Calculated properties

When a shorted capacitor of wurtzite Al0.67Sc0.33N (0001) between Pt(111) electrodes (8 cation planes thick, ordered alloy with zigzag chains of the rarer cation, fcc Pt strained to fit the film, abrupt single-domain model, with Al in place of the metal of the electrode's first plane at its top interface) is calculated with PBEsol with a finer k-mesh on r2SCAN+rVV10 geometries (remark: not checked against measurements; an electrode reconstructed), the energy difference between polarization states (up minus down) is 3.67 J m-2. When the etch step *Zn + *OH + HF(g) + NH3(g) → *Zn-F + H2O(g) + NH3(g) (HF turning OH into H2O, with NH3 as the proton's relay) on hydroxylated wurtzite ZnO(0001) with 5.6 bridging OH per nm² (in-plane cell area of 1.08 nm²) is calculated with r2SCAN+rVV10 (remark: the polar slab has an unscreened field), the Δμ_⊥ per cell (outward positive, post-step minus pre-step surface, any gas product gone) is -0.79 e Å.